DFT results

Crystal, System, Functional, Remark, Proportion of the band due to the named motion [%]
α-cristobalite SiO2(101) with 4.9 single silanols per nm², "band of the bend of OH bonded to Si (mixed with the Si-O stretch of OH bonded to Si; motion of the slab's own bonds; the lower in wavenumber of 2 such; 4 modes per cell) at the reacting site after the step O-H* + HfCp2Cl2 → O-Hf(C5H5)2Cl* + HCl, 1.6 nm² cell", r2SCAN+rVV10, the product may have lower forms, 51